Calculated properties

Crystal, Space group, Case, Method, Hole conductivity effective mass (directional harmonic mean) [mₑ]
Cs2PbSe3, C2/m, at 6 gigapascals, GLLB-SC, 0.414